DFT results

amorphous HfO2 with 6.7×10¹⁴ OH/cm², reaction HfCp(NMe2)3 → HfCp(NMe2)3* (between the inhibitors; HfCp(NMe2)3 = (cyclopentadienyl)tris(dimethylamido)hafnium) at a full inhibitor layer of 1,3-dimethylimidazol-2-ylidene (bound by IMe + H* → C5H9N2*; 0.8 per nm²), 1.19 nm² cell, gas at 10 Pa / transition-state theory on ωB97M-V//r2SCAN+rVV10 (remark: not checked against measurements; from a constrained structure, not a true saddle; one patch of a glass that a learned potential made; the product can fall back, so it assumes a further step that takes 1 s; the top may be a constrained point on the way into the layer; with estimated vibrations) / log10 of the net rate per site in s⁻¹, ignoring competing reactions (250 °C) 0.7 / log10 of the net rate per site in s⁻¹, ignoring competing reactions (350 °C) -2.5